First-principles data

HfTiCoIn in P4mm by r2SCAN (remark: doubtful: it includes the strain energy of another functional's geometry) → ΔH$_{f}$ -0.25 eV atom⁻¹
Y5ScSb6 in C2/m by HSE06 (remark: doubtful: it includes the strain energy of another functional's geometry) → ΔH$_{f}$ -1.35 eV atom⁻¹
Mg2Au3Ag4 in C2/m by MS-PBEl → ΔH$_{f}$ -0.32 eV atom⁻¹
Au$_{2}$NbSe in R$\bar{3}$m by HSE06 → ΔH$_{f}$ 0.35 eV atom⁻¹
ZrPd$_{2}$Cu in I4/mmm by MS2 (remark: doubtful: it includes the strain energy of another functional's geometry) → ΔH$_{f}$ -0.62 eV atom⁻¹
Rb$_{2}$CdGeTe$_{4}$ in I$\bar{4}$2m by BLYP+D3 → ΔH$_{f}$ -0.79 eV atom⁻¹
USn in Pm$\bar{3}$m by PBEsol → ΔH$_{f}$ 0.27 eV atom⁻¹
Sc$_{8}$ZrN$_{6}$ in R$\bar{3}$ by MACE-MPA-0 (machine-learned potential) → ΔH$_{f}$ -1.57 eV atom⁻¹